Pt4SeS3 in Pm-3m by BEEF-vdW (remark: doubtful: the cell and its end members may not have kept one structure) → mixing enthalpy with respect to Fm-3m PtS and Fm-3m PtSe 25.67 meV/atom